{"compound": "Zr2VGe3Sb3", "space_group": "P4/nmm", "method": "DFT-r2SCAN", "average volume per atom [Å³/atom]": 19.9}
{"compound": "La3GaBr3 (lanthanum gallium bromide)", "space_group": "Pm-3m", "method": "DFT-PBE", "ΔH_f [eV/atom]": -1.41}